Simulation summary

At the SevenNet-0 (machine-learned potential) level, Zr2OsCo (#166) (under biaxial strain of -1.5% in the (110) plane) (remark: not the ground state) shows a volume of 17.1 Å^3/atom. At the DFT-HSE06 level, MgSn2Sb2 (#166) shows a volume of 28.3 Å^3/atom. According to DFT-PBEsol, TiRhCo2 (#123) (remark: without LO-TO splitting) has a highest-frequency Γ mode without LO–TO splitting of 270 cm-1. At the DFT (LDA) level, AlB2 (#191) shows a volume of 8.2 Å^3/atom.